We ran r²SCAN+rVV10 on trigonal MgBe₂Te₂Se (space group P3m1) and found that its modulus of rigidity (G) is 29 GPa and its elastic modulus is 74 GPa.
We ran r²SCAN+rVV10 on orthorhombic BaRh₂Se₄ (space group Pmmn) and found that its modulus of rigidity (G) is 25 GPa and its elastic modulus is 66 GPa.